Computed values

Li2O9Si2V2 (space group Pbcn) | r2SCAN+U | E_form -2.72 eV per atom